Simulation summary

Task: estimate the revTPSS result for ZrHfSe2Te2 (P2/m).
Answer: density of states within about 0.2 eV of the Fermi energy 0.140 states/eV per atom

Q: What does PBEsol give for CaIr2SiP (I4mm)?
A: The ab-plane ρ × λ is 21.29 10⁻¹⁶ Ω m², the ρλ along the c-axis is 15.52 10⁻¹⁶ Ω m², the ν (Hill average) is 0.243, the longitudinal acoustic velocity (polycrystalline average) is 5.452 km/s, the polycrystalline transverse sound velocity is 3.176 km/s and the ΘD (elastic) is 417.0 K.